DFT results

GFN1-xTB (tight binding) run on Mo3S4Se2 (space group Cm), -1.5% biaxial strain in the (001) plane (remark: doubtful: it relaxed to a cell whose proportions differ from the given one's by over 8%) finished: mean electron mass = 0.94 m_e
DFT-r2SCAN run on ordered TiSi0.5Ge0.5O4 (space group Pmma), on the lattice of Sn2SiGeO8 finished: mean electron mass = 0.73 m_e
DFT-PBEsol run on Ca2 Hf1 O4 (space group I4/mmm) finished: mean electron mass = 0.50 m_e
DFT-PBEsol run on Rb1 Te1 (space group Pbam), +2.4% uniaxial strain along [100] (remark: doubtful) finished: mean electron mass = 0.91 m_e
rVV10 run on C2H4N2S2 (space group P2_1/c) finished: mean electron mass = 1.34 m_e
DFT-HSE06 run on C5 Cl3 Mn1 O5 Sn1 (space group P2_1/c), +2% biaxial strain in the (001) plane, other dimensions held finished: mean electron mass = 1.82 m_e
DFT-PBEsol run on Ag3 As1 O3 (space group R3c), +1.5% biaxial strain in the (0001) plane, other dimensions held finished: mean electron mass = 1.23 m_e
r²SCAN+rVV10 run on Cd1 Pb4 Se3 Te2 (space group Cm) finished: mean electron mass = 0.17 m_e
DFT-r2SCAN run on SrPtF6 (space group Fm-3m), +3% biaxial strain in the (001) plane (remark: doubtful) finished: mean electron mass = 1.88 m_e
SCAN run on Al3 Ge2 O14 Sr3 Ta1 (space group P321) finished: mean electron mass = 0.47 m_e
DFT-HSE06 run on spinel ZnGa2O4 (space group Fd-3m), +1% biaxial strain in the (001) plane finished: mean electron mass = 0.27 m_e
DFT-HSE06 run on As1 Au3 H3 La3 P2 (space group R3) finished: mean electron mass = 0.18 m_e
DFT-PBEsol run on Au1 H6 Li1 Rb2 (space group I4/mmm), +0.5% uniaxial strain along [100] (remark: doubtful: two programs disagree under PBEsol) finished: mean electron mass = 0.85 m_e
vdW-DF-cx run on ordered MgS0.25Se0.75 (space group Amm2), +3.6% biaxial strain in the (001) plane, other dimensions held finished: mean electron mass = 0.20 m_e
DFT-r2SCAN run on R-Nb2O5, -1.5% biaxial strain in the (100) plane finished: mean electron mass = 0.59 m_e; vs measured: Nb2O5 (α): electron mass = 4 m_e (oxygen-deficient, n-type, Seebeck effect)
DFT-PBEsol run on In1 Li1 O2 (space group R-3m) finished: mean electron mass = 0.32 m_e
r²SCAN+D4 run on ordered GaTe0.25Se0.75 (space group P6_3mc), +1.5% uniaxial strain along [1-100], other dimensions held finished: mean electron mass = 0.12 m_e
DFT-r2SCAN run on double perovskite Ca2LaNbO6, +1% uniaxial strain along [001] finished: mean electron mass = 1.17 m_e
DFT-r2SCAN run on Mn1 O4 Ti1 (space group P2_1/c) finished: mean electron mass = 0.62 m_e
DFT-r2SCAN run on Ca2 H1 P1 (space group P4/nmm) finished: mean electron mass = 0.62 m_e
rVV10 run on C7H4BrNS (space group P21) finished: mean electron mass = 2.24 m_e
AM05 run on Cs2 In1 Sb1 (space group P2_1/m), +1% uniaxial strain along [010], other dimensions held (remark: doubtful) finished: mean electron mass = 0.61 m_e
TASK run on Ge1 Mg1 Na2 S4 (space group I-42m) finished: mean electron mass = 0.72 m_e
DFT-PBEsol run on ordered Cs0.5Rb0.5O (space group C2/c), on the lattice of CsKO2 finished: mean electron mass = 0.93 m_e